Calculated properties

NaLiGaSbS4 in P2/m | DFT (r2SCAN) | E$_{f}$: -0.86 eV/atom
ordered SrMg$_{0.5}$Cd$_{1.5}$ in Cm | DFT (r2SCAN) | E$_{f}$: -0.31 eV/atom
Rh4Zn3Bi in I4/mmm | DFT (r2SCAN) | E$_{f}$: -0.33 eV/atom
ordered MgPt$_{2}$Al$_{0.5}$Ga$_{1.5}$ in C2/c | BEEF-vdW (remark: doubtful: it includes the strain energy of another functional's geometry) | E$_{f}$: -0.67 eV/atom
ordered Sn$_{0.5}$Ge$_{0.5}$As$_{2}$Se$_{4}$, 2D slab | DFT (PBEsol) | E$_{f}$: -0.16 eV/atom
Mo$_{2}$CrNbC$_{2}$N$_{2}$ in P$\bar{3}$m1 | optPBE-vdW | E$_{f}$: -0.39 eV/atom
Sn$_{4}$Cu$_{2}$In in R$\bar{3}$m | DFT (PBEsol) | E$_{f}$: -0.01 eV/atom
PbTl$_{2}$HgBr$_{4}$ in C2/m | hybrid DFT (HSE06) (remark: doubtful: it includes the strain energy of another functional's geometry) | E$_{f}$: -0.87 eV/atom
Sc$_{2}$Pb$_{2}$O$_{5}$ in P4/mmm | mBEEF | E$_{f}$: -2.41 eV/atom
ordered Cs$_{0.5}$Rb$_{0.5}$Li$_{2}$As in Pmm2 | hybrid DFT (HSE06) (remark: doubtful: it includes the strain energy of another functional's geometry) | E$_{f}$: -0.66 eV/atom
BaScLiSSe2 in Cmcm | DFT (LDA) (remark: doubtful: it includes the strain energy of another functional's geometry) | E$_{f}$: -1.89 eV/atom
FeLiNa$_{2}$H$_{6}$ in P$\bar{3}$m1 | DFT (PBEsol) | E$_{f}$: -0.21 eV/atom
RbCu2Zn2As3 in P-4m2 | hybrid DFT (HSE06) (remark: doubtful: it includes the strain energy of another functional's geometry) | E$_{f}$: -0.22 eV/atom
Pb$_{2}$CSn in Ama2 | hybrid DFT (HSE06) (remark: doubtful: it includes the strain energy of another functional's geometry) | E$_{f}$: 0.81 eV/atom
CaCrF6 in R-3m | DFT (PBEsol) | E$_{f}$: -2.97 eV/atom
B$_{4}$PAsSb$_{2}$ in Pmm2 | TM (remark: doubtful: it includes the strain energy of another functional's geometry) | E$_{f}$: 0.17 eV/atom
MgHg4S4Te in I-4m2 | MACE-MPA-0 (machine-learned potential) | E$_{f}$: -0.38 eV/atom
Sn$_{3}$PdAgAu$_{7}$ in Imm2 | optB88-vdW (remark: doubtful: it includes the strain energy of another functional's geometry) | E$_{f}$: -0.10 eV/atom
Al$_{2}$NiPt in Pm$\bar{3}$m | hybrid DFT (HSE06) (remark: doubtful: it includes the strain energy of another functional's geometry) | E$_{f}$: -0.93 eV/atom
V3FeAl2C2 in P3m1 | SCAN+rVV10 (remark: doubtful: it includes the strain energy of another functional's geometry) | E$_{f}$: -0.45 eV/atom
Sr4SnGeO8 in Cmmm | DFT (LDA) (remark: doubtful: it includes the strain energy of another functional's geometry) | E$_{f}$: -2.78 eV/atom
ordered Ga$_{0.75}$Al$_{0.25}$P$_{0.25}$Sb$_{0.75}$ in Pmm2 | DFT (r2SCAN) | E$_{f}$: -0.29 eV/atom
AlIn$_{2}$PAs$_{2}$ in P$\bar{3}$m1 | DFT (r2SCAN) | E$_{f}$: -0.17 eV/atom
CuS$_{2}$TaO$_{7}$ in Cmcm | r2SCAN+D3(BJ) | E$_{f}$: -1.64 eV/atom